When In_Si substitutional defect at a 90° Shockley partial with Si core in carborundum (SiC) (No. 216) (Burgers vector 1/6⟨112⟩, line along ⟨110⟩, glide plane (111), core structure: glide set, with the double-period reconstruction, one defect per 12.3 Å of line) is calculated with DFT-r2SCAN, the nearest-neighbor distance of In at the dislocation core, charge state +1 is 2.09 Å, the Löwdin atomic charge of In at the dislocation core (defect charge state +1) is 0.69 e, the lowest-energy site to core center distance (q = +1) is 0.8 Å and the excess Voronoi cell volume in the defect-free core at its preferred segregation site (charge state +1) is 11.7 %.
We ran DD-PBE0 on HSE06 geometries on a pair made of N substituting for O and Mo substituting for In in bixbyite indium sesquioxide (charge +1, spin 1/2, on the In site with 6 O at a mean 2.19 Å, about C1 symmetry, nucleus: Mo with 1 N at 1.76 Å and 5 O at 1.99 to 2.21 Å, part of the defect and with the most spin) (remark: not checked against measurements) and found that its quadrupole coupling constant e²qQ/h of ⁹⁵Mo is -2.65 MHz.